According to hybrid DFT (HSE06), AlCs₂H₅ [No. 123] has a calculated band gap of 3.16 eV. According to hybrid DFT (HSE06), ClFK [No. 139] has a calculated direct band gap of 4.48 eV. According to DFT (PBEsol), Zr4C3Se [R-3m] has an electron-phonon resistivity at 300 K of 25.3 micro-ohm cm. According to optB86b-vdW, Cl₄KTl [No. 88] has a total magnetic moment per atom of 0.00 Bohr magnetons per atom. According to hybrid DFT (HSE06), BiTiSbO6 [P-31c] has a calculated direct band gap of 3.03 eV and a ρ of 6.74 g/cm3. At the r²SCAN, for the best-conducting or the mean polarisation level, BaPbSn₄ [No. 191] shows a lowest plasmon energy (best-conducting or mean polarization) of 11.77 eV. According to DD-r²SCANH with spin-orbit coupling, La₄O₄SSe [No. 164] has a calculated band gap of 3.87 eV. At the DFT (PBEsol) level, VCoP [Pnma] shows a volume per atom of 11.1 Å^3/atom. At the DFT (r2SCAN) level, cubic tricopper nitride shows a ρ of 6.26 g/cm3, an energy relative to the most stable decomposition products of 242 meV/atom and a cohesion energy of 3.88 eV/atom. Experiment gives it a density of 5.84 g/cm³ (D0_9). According to DFT (r2SCAN), AuCu3-type Sn₃Th has a calculated band gap of 0.00 eV. In the lab, it shows a band gap of 0 eV (L1_2, a metal, no gap). At the hybrid DFT (HSE06) level, RbTiF5 [Pmma] shows a calculated band gap of 6.37 eV. According to r²SCAN+rVV10, Cs₂Se₄Te [No. 63] has a volume per atom of 34.9 Å^3/atom. According to DFT (r2SCAN), Ca7Hg5O6Br12 [Pm] has a volume per atom of 25.4 Å^3/atom. At the a calculation of effective masses (r²SCAN on HSE06's structure, without spin-orbit coupling) level, InSrTe₃Y [No. 12] shows a lowest hole effective mass in any crystal direction of 0.13 mₑ, a hole effective mass in the heaviest direction of 4.61 mₑ, a m*_DOS,h of 2.74 mₑ, a minimum direct VB1–VB2 splitting near the VBM of 0.85 eV and a minimum energy spacing between the highest and second-highest valence bands near the band edge of 0.52 eV. According to DFT (r2SCAN), HgSiF6 [R-3m] has a ΔHf of -2.69 eV/atom. According to PET-OMAD, Reuss's bound at 300 K (on a structure that the potential relaxed and DFT didn't), NZr₃ [No. 194] has a MLIP-predicted bulk modulus (Reuss average) at room temperature of 112 GPa. According to DFT (r2SCAN), BeF₆Ra₂ [No. 164] has a ρ of 7.48 g/cm3 and a cohesion energy of 5.13 eV/atom. At the DFT (r2SCAN) level, antimony monophosphide [No. 160] shows a volume per atom of 23.7 Å^3/atom. According to DFT (r2SCAN), Cs₂O₇SrTa₂ [No. 166] has a calculated band gap of 4.52 eV. At the r²SCAN+rVV10 level, Th2Pd2Se [I4/mmm] shows a spin polarization of the current (negative for minority spin) of 0.0 %, a vF (rms) of 5.66 10⁵ m/s, an ωp,min over all directions of 0.89 eV, a product of bulk resistivity and electron mean free path of 21.8 10⁻¹⁶ Ω m², a ρ0λ along the optimal transport axis of 15.0 10⁻¹⁶ Ω m² and a resistivity × electron MFP, worst axis of 231.3 10⁻¹⁶ Ω m². According to DD-r²SCANH with spin-orbit coupling, O₆Sc₂W [No. 162] has an Eg^dir − Eg (DD-r2SCANH) of 0.00 eV. According to DFT (r2SCAN), RbGeH3 [P21/m] has a total magnetic moment per atom of 0.00 Bohr magnetons per atom. According to DFT (r2SCAN), Te2Se [P3m1] has a calculated Kane energy parameter of the lowest vertical band-to-band transition of 2.21 eV and a calculated energy of the absorption threshold above the fundamental gap of 0.09 eV. At the DFT (r2SCAN) level, B₂OTi₂ [No. 187] shows a ΔHf of -1.72 eV/atom. According to DFT (r2SCAN), AgO2 [P42/mmc] has a total magnetic moment per atom of 0.00 Bohr magnetons per atom. At the r²SCAN+rVV10 level, ordered Ge₀.₈₇₅Si₀.₁₂₅ [No. 215] (remark: without LO-TO splitting) shows a top zone-centre optical mode of 390 cm^-1. According to r²SCAN+D4, averaged at 300 K, AsI3 [P63/mmc] has an average hole effective mass of 1.07 mₑ. At the DFT (r2SCAN) level, Ba₂O₆SnTh [No. 148] shows a CBM effective mass of 0.58 mₑ. At the DFT (r2SCAN) level, K₂Mo₃O₁₂Th [No. 15] (window: 120 400) (remark: with a line 82% as strong at 340 cm⁻¹) shows a wavenumber of the most intense Raman band in the 120–400 cm⁻¹ region of 316 cm^-1. According to r²SCAN+rVV10, Cl₆Cs₂Ni [No. 225] has a ΔHf of -1.52 eV/atom. At the phonons alone in PBEsol, at 300 K level, BaCd [Pm-3m] shows a 300 K mean free path of conduction electrons of 6.8 nm. At the DFT (r2SCAN) level, Ag₃Cs₂RbSb₂ [No. 166] shows a ρ of 5.15 g/cm3, an energy relative to the most stable decomposition products of 30 meV/atom and a cohesion energy of 2.38 eV/atom.